First-principles data

DFT-HSE06 gives PbLi2F6 (P321, trigonal) a conduction-band effective mass of 0.94 mₑ.
MACE-MPA-0 (machine-learned potential) gives IrNi3Cu4 (Cmm2) an atomic volume of 12 Å³/atom.
optB88-vdW predicts that Au2InSb (P4/mmm, tetragonal) has a lowest Γ-point phonon frequency excluding acoustic modes (imaginary reported as negative) of 22.76 cm^-1.
DFT-PBEsol gives Bi-I (+1.5% shear deformation between [1-100] and [11-20]) a calculated E_g of 0.0 eV. In the lab, unstrained Bi (R-3m) shows a smallest direct gap of 0.01 eV (semimetal, gap at L point, approximate).